Computed values

amorphous InGaZnO4 of low density (5.24 g/cm³), O atom (bonded to 3 Ga; 2.33 Å from the defect) at interstitial H (charge +1; as a hydroxyl; nearest metals Ga at 2.4 Å, Ga at 2.5 Å, Ga at 2.5 Å, Ga at 2.6 Å and Zn at 2.8 Å); DFT (r2SCAN) (remark: such values missed their lab check; a learned potential made the glass); NQCC C_Q for ¹⁷O: 6.15 MHz; quadrupolar asymmetry parameter η_Q: 0.26